Crystal & Space group & System & Functional & Remark & Result & experimental value \\
\hline
rhombohedral ZnCuPdSr & R3m, no. 160 & on the lattice of SrNiCuZn & HSE12s & - & DOS within ~0.2 eV of E$_{F}$ 0.343 states/eV per atom; mean Fermi speed 7.593 10⁵ m/s & - \\
orthorhombic NiPt$_{2}$CuMo$_{4}$ & Amm2, no. 38 & - & DFT-r2SCAN & - & DOS within ~0.2 eV of E$_{F}$ 0.966 states/eV per atom & - \\
orthorhombic InNiCoSb & Pmma, no. 51 & -1.5% biaxial strain in the (100) plane & DFT-r2SCAN & - & DOS within ~0.2 eV of E$_{F}$ 0.578 states/eV per atom; spin polarisation near the Fermi level -28.27 %; largest local magnetic moment (spin contribution) 1.066 Bohr magnetons & - \\
Cu3Ga & Fm-3m & on the lattice of Co3Ga & WC & - & DOS within ~0.2 eV of E$_{F}$ 0.251 states/eV per atom; mean Fermi speed 12.19 10⁵ m/s & - \\
cubic AuScCa$_{2}$S$_{6}$ & Fm-3m, no. 225 & - & BEEF-vdW & - & DOS within ~0.2 eV of E$_{F}$ 0.627 states/eV per atom & - \\
MnFe2Si & Fm-3m & - & PBEsol+SOC & doubtful: the average over energy may be far from the value at the Fermi level itself, and can even change the other way & DOS within ~0.2 eV of E$_{F}$ 1.003 states/eV per atom & - \\
rhombohedral ZnPd$_{3}$Mg$_{4}$ & R-3m, no. 166 & - & rMS-RPBEl & - & DOS within ~0.2 eV of E$_{F}$ 0.349 states/eV per atom & - \\
tetragonal HgCdTe$_{2}$ & P4/mmm, no. 123 & - & DFT-PBEsol & - & DOS within ~0.2 eV of E$_{F}$ 0.470 states/eV per atom; mean Fermi speed 6.899 10⁵ m/s; Hill shear modulus 23.34 GPa; VRH Young's modulus 61.73 GPa; elastic stiffness c11 87.57 GPa; elastic stiffness c12 51.77 GPa & - \\
tetragonal CuCo$_{2}$ & I4/mcm, no. 140 & - & MS-PBEl & - & DOS within ~0.2 eV of E$_{F}$ 0.632 states/eV per atom; spin polarisation near the Fermi level -50.58 %; largest local magnetic moment (spin contribution) 1.852 Bohr magnetons & - \\
InCoS2 & P63/mmc & - & DFT-r2SCAN & - & DOS within ~0.2 eV of E$_{F}$ 0.407 states/eV per atom & - \\
Ca3RhCu & P21/m & +1.6% biaxial strain in the (100) plane & optPBE-vdW & doubtful & DOS within ~0.2 eV of E$_{F}$ 0.380 states/eV per atom & - \\
MnCoNbSi2 & I-4m2 & - & DFT-PBEsol & not the ground state & DOS within ~0.2 eV of E$_{F}$ 0.913 states/eV per atom; spin polarisation near the Fermi level -52.07 %; largest local magnetic moment (spin contribution) 1.707 Bohr magnetons; magnetocrystalline anisotropy energy (positive for an easy axis) 0.022 meV per atom; magnetocrystalline anisotropy energy density (positive for an easy axis) 0.275 MJ/m³; orbital magnetic moment μ$_{L}$ of the most magnetic species 0.024 Bohr magnetons & - \\
trigonal Ti$_{2}$WSiC$_{4}$ & P3m1, no. 156 & - & SCAN & - & DOS within ~0.2 eV of E$_{F}$ 0.304 states/eV per atom & - \\
tetragonal TaSi$_{3}$C$_{2}$Ge$_{2}$ & P-4m2, no. 115 & - & DFT-HSE06 & doubtful & DOS within ~0.2 eV of E$_{F}$ 0.294 states/eV per atom & - \\
tetragonal InPd$_{5}$Zr & P4/mmm, no. 123 & - & DFT-PBEsol & - & DOS within ~0.2 eV of E$_{F}$ 0.239 states/eV per atom; Hill shear modulus 60.52 GPa; VRH Young's modulus 160.3 GPa; elastic stiffness c11 210.1 GPa; elastic stiffness c12 126.2 GPa; elastic stiffness c13 127.7 GPa & - \\
trigonal Ta$_{2}$MoSe$_{3}$Te$_{3}$ & P3m1, no. 156 & on the lattice of MoPt2Se3Te3 & r2SCAN+rVV10 & - & DOS within ~0.2 eV of E$_{F}$ 0.678 states/eV per atom & - \\
orthorhombic AlV$_{2}$B$_{2}$ & Cmmm, no. 65 & - & PBEsol+SOC & - & DOS within ~0.2 eV of E$_{F}$ 0.917 states/eV per atom; largest local magnetic moment (spin contribution) 0.407 Bohr magnetons; magnitude of the largest atomic orbital magnetic moment 0.006 Bohr magnetons & - \\
CrP2Se6 & R3 & - & r2SCAN+rVV10 & - & DOS within ~0.2 eV of E$_{F}$ 0.476 states/eV per atom; spin polarisation near the Fermi level 87.87 %; largest local magnetic moment (spin contribution) 2.942 Bohr magnetons & - \\
fcc elemental iron & - & - & DFT (LDA) & - & DOS within ~0.2 eV of E$_{F}$ 1.539 states/eV per atom; mean Fermi speed 3.935 10⁵ m/s; largest local magnetic moment (spin contribution) 0.001 Bohr magnetons; spin polarisation near the Fermi level -39.53 % & ordered moment = 0.7 μB (fcc, for Fe, metastable fcc phase) \\
CaCuGa6 & P4/mmm & at 5 GPa & DFT-r2SCAN & - & DOS within ~0.2 eV of E$_{F}$ 0.212 states/eV per atom & - \\
tetragonal HgCd$_{3}$S$_{3}$Se & P4/mmm, no. 123 & - & DFT-r2SCAN & - & DOS within ~0.2 eV of E$_{F}$ 0.119 states/eV per atom & - \\
trigonal Au$_{2}$Ca$_{2}$AsSb & P3m1, no. 156 & +3% biaxial strain in the (0001) plane, other dimensions held & MN15-L & - & DOS within ~0.2 eV of E$_{F}$ 0.095 states/eV per atom & - \\
cubic MoCaF$_{6}$ & Fm-3m, no. 225 & - & DFT (LDA) & - & DOS within ~0.2 eV of E$_{F}$ 0.920 states/eV per atom; spin polarisation near the Fermi level 100 %; largest local magnetic moment (spin contribution) 1.619 Bohr magnetons & - \\
MoCr7 & I4/mmm & at 6 GPa & DFT-r2SCAN & - & DOS within ~0.2 eV of E$_{F}$ 0.608 states/eV per atom; Hill shear modulus 137.7 GPa; VRH Young's modulus 358.0 GPa; elastic stiffness c11 467.8 GPa; elastic stiffness c12 250.3 GPa; elastic stiffness c13 173.0 GPa & - \\
hexagonal Cu$_{6}$NbTi$_{2}$ & P6/mmm, no. 191 & at 4.5 GPa & SCAN+rVV10 & - & DOS within ~0.2 eV of E$_{F}$ 0.456 states/eV per atom & - \\
hexagonal Ga$_{3}$Ir$_{2}$RuSc$_{3}$ & P-62m, no. 189 & - & LAK & doubtful & DOS within ~0.2 eV of E$_{F}$ 0.731 states/eV per atom & - \\
tetragonal Rh$_{2}$Sr$_{2}$GeSi & P4mm, no. 99 & -1% biaxial strain in the (001) plane & DFT-HSE06 & - & DOS within ~0.2 eV of E$_{F}$ 0.392 states/eV per atom & - \\
orthorhombic Nb$_{2}$B$_{3}$ & Cmcm, no. 63 & - & DFT-PBEsol & - & DOS within ~0.2 eV of E$_{F}$ 0.269 states/eV per atom & - \\
Y2Sc2O & P4/mmm & at 8 GPa & DFT (LDA) & - & DOS within ~0.2 eV of E$_{F}$ 0.977 states/eV per atom & - \\
Y2Sc2BiSe3 & Cmmm & on the lattice of Y2Sc2BiTe3 & DFT-HSE06 & - & DOS within ~0.2 eV of E$_{F}$ 0.468 states/eV per atom & - \\
tetragonal Ga$_{5}$PtU & P4/mmm, no. 123 & - & DFT-r2SCAN & not the ground state & DOS within ~0.2 eV of E$_{F}$ 0.840 states/eV per atom; spin polarisation near the Fermi level 66.63 % & - \\
monoclinic In$_{2}$Ni$_{4}$Au$_{3}$ & C2/m, no. 12 & -2% biaxial strain in the (001) plane & DFT-PBEsol & - & DOS within ~0.2 eV of E$_{F}$ 0.452 states/eV per atom; energy relative to the unstrained structure 9.614 meV per atom; average in-plane stress (tensile positive) -5.434 GPa & - \\